LDA gives Mo1 Te2 (space group P2₁/m) (-0.8% biaxial strain in the (001) plane) a DOS near EF (about ±0.4 eV) of 0.373 states/eV per atom, a strain energy per atom of 1.287 meV per atom and a mean in-plane stress (negative in compression) of -1.051 GPa.
PBE+D3(BJ) gives ZrSnS2Se2 (space group P3m1) (+2% uniaxial strain along [1-100], other dimensions held) an orientationally averaged effective hole mass (harmonic average) of 0.558 m0, a strain energy per atom of 3.329 meV per atom and a stress along the uniaxial loading direction (positive for tension) of 2.284 GPa.
PBE+D3(BJ) predicts that Mo1 Pt1 S4 (space group P3̄m1) (+2% uniaxial strain along [0001]) has a DOS near EF (about ±0.4 eV) of 0.344 states/eV per atom, a strain energy per atom of 0.832 meV per atom and a stress along the uniaxial loading direction (positive for tension) of 0.865 GPa.
PBEsol predicts that Cr1 N1 (space group I4/mmm) (+0.75% shear strain between [110] and [001]) has a max. atomic spin moment ms of 2.175 Bohr magnetons, a strain energy per atom of 0.123 meV per atom and a shear component of the stress tensor of 0.644 GPa. Experiment gives unstrained Cr1 N1 (phase not stated) an ordered moment of 2.36 μB (for Cr, 4.2 K, low-temperature distorted phase, neutron diffraction).